DFT results

With PBEsol, we obtain for Ba2In2O5 (space group P4/mmm) (remark: without LO-TO splitting) a highest zone-center phonon of 701 cm-1.
Calculations on Ba2CdO3 (space group P-3m1) with PBEsol yield a static dielectric constant of 35.7.